indium-doped silicon grown at 1160 °C with a dopant concentration of 10^17.25 cm⁻³
functional: VASP (PBEsol with hybrid band edges)
remark: in holes, at the solubility limit
log₁₀(doping limit/cm⁻³): 17.26

BeO4Rb2Si (F-43m)
functional: r2SCAN meta-GGA
E_ST (hole): 0.54 eV
hole polaron level depth (ε_pol − E_VBM): 1.44 eV